Calculated properties

We ran DFT (r2SCAN) on CdIn2GeBi4 [I-42m] and found that its formation energy is 0.0 eV/atom.

We ran DFT (PBEsol) on Rb2Pb2AsP [R3m] (in the unit cell of Cs2Pb2AsP) and found that its mean electron effective mass is 0.53 m_e.